hexagonal S₄VW [P-6m2] by rev-vdW-DF2 => near-Fermi-level density of states (DOS, window half-width ≈ 0.4 eV) 0.320 states/eV per atom, spin polarization P close to the Fermi level -17.07 %, largest single-site spin moment (m_max) 0.639 μB
monoclinic NbS₅TeW₂ [Cm], nanosheet, 2 ML by DFT (r2SCAN) => near-Fermi-level density of states (DOS, window half-width ≈ 0.2 eV) 0.333 states/eV per atom